Within r2SCAN meta-GGA, K2NpF6 [Immm] is found to have an effective density of valence states at 300 K of 1.5e+21 per cm³, a distance to the next valence band of its spin of 0.04 eV and a distance to the valence top of the other spin of 2.89 eV.
Within r2SCAN+U, YCrW2O8 [P2/c] is found to have an effective density of valence states at 300 K of 1.7e+20 per cm³, a distance to the next valence band of its spin of 0.12 eV and a distance to the valence top of the other spin of 2.31 eV.